mBJ gives Ba4PbZr5O15 (#123) (remark: doubtful) an orientationally averaged effective hole mass (harmonic average) of 2.076 m0.
GGA-PBEsol gives ordered Hf0.25Zr0.75O2 (#111) (biaxial ε∥ = -2%, (110) plane) (remark: doubtful) an orientationally averaged effective hole mass (harmonic average) of 1.343 m0.
GFN1-xTB (tight binding) gives B3N2P (Cm) (-1.2% uniaxial strain along [010]) (remark: doubtful) an orientationally averaged effective hole mass (harmonic average) of 0.791 m0.
GGA-PBEsol gives BaPbZr2O6 (#38) (9 GPa) (remark: doubtful) an orientationally averaged effective hole mass (harmonic average) of 1.569 m0.
GGA-PBE gives sulvanite-type copper tantalum sulfide (#215) an orientationally averaged effective hole mass (harmonic average) of 0.846 m0.
LDA predicts that Hf3ZrSe8 (I-42m) has an orientationally averaged effective hole mass (harmonic average) of 0.255 m0.
GGA-PBE predicts that ordered Cd0.5Zn0.5Te (#156) has an orientationally averaged effective hole mass (harmonic average) of 0.180 m0.
GGA-PBEsol predicts that ordered Hf0.75Ti0.25O2 (#71) has an orientationally averaged effective hole mass (harmonic average) of 1.965 m0.
GGA-PBE predicts that GaAlPSb (#160) (remark: doubtful: the gap is so narrow that the bands may be inverted) has an orientationally averaged effective hole mass (harmonic average) of 0.133 m0.
GFN1-xTB (tight binding) gives SiC (P-6m2) (remark: doubtful) an orientationally averaged effective hole mass (harmonic average) of 1.726 m0. Experiment gives SiC (6H, P63mc) a hole mass of 1 m_e.
GGA-PBE gives YGa2InN4 (#10) an orientationally averaged effective hole mass (harmonic average) of 0.672 m0.
PBE+D3(BJ) gives arsenious sulfide (#12) (in the As2Se3 lattice) an orientationally averaged effective hole mass (harmonic average) of 0.586 m0.
GGA-PBEsol predicts that YAlTaNbO8 (P2) (+2% uniaxial strain along [010], other dimensions held) has an orientationally averaged effective hole mass (harmonic average) of 1.957 m0, a total energy per atom referenced to zero strain of 3.019 meV/atom and a stress along the uniaxial loading direction (positive for tension) of 4.226 GPa.
PBE+U gives Pb2CuTeO6 (#87) (biaxial ε∥ = -1%, (001) plane) an orientationally averaged effective hole mass (harmonic average) of 0.677 m0 and a largest local magnetic moment (spin contribution) of 0.708 μB.
GGA-PBEsol predicts that Cu2InGaO4 (#164) (+1% uniaxial deformation along [0001]) (remark: doubtful) has an orientationally averaged effective hole mass (harmonic average) of 3.016 m0.
PBE+D3 gives Ga2Al3P3As2 (#8) (biaxial ε∥ = -1.5%, (100) plane) an orientationally averaged effective hole mass (harmonic average) of 0.246 m0.